{"formula": "CsLaCl4", "sg": "Cmc21", "xc": "r2SCAN0", "computed least direct gap [eV]": 6.99, "density [g/cm³]": 2.98, "energy above competing phases [meV/atom]": 66}
{"formula": "Th2OsCl2", "sg": "P-3m1", "xc": "r2SCAN+rVV10", "formation energy [eV/atom]": -1.50}
{"formula": "Cu2TiF7", "sg": "P21", "xc": "the learned potential PET-MAD, at its own relaxed structure and not DFT's", "volume in a learned potential, at its own relaxed structure [Å³ per atom]": 12.35, "formation energy in a learned potential, at its own relaxed structures [eV per atom]": -2.565, "energy above rivals in a learned potential, at its own relaxed structures [meV per atom]": 15}
{"formula": "VS2Br2", "sg": "C2/m", "xc": "r2SCAN+rVV10", "largest atomic moment [μB]": 1.07, "magnetisation [T]": 0.00, "lead of parallel spins over the best other order [meV per magnetic atom]": -124}